{"compound": "Mo₃VSe₄Te₄", "space_group": "#8", "method": "r²SCAN+rVV10", "shortest distance from Se to its first shell of neighbours [Å]": 2.494, "longest distance from Se to its first shell of neighbours [Å]": 2.542}
{"compound": "SnGe₅Se₆", "space_group": "#6", "method": "DFT (PBEsol)", "shortest distance from Se to its first shell of neighbours [Å]": 2.634, "longest distance from Se to its first shell of neighbours [Å]": 3.069}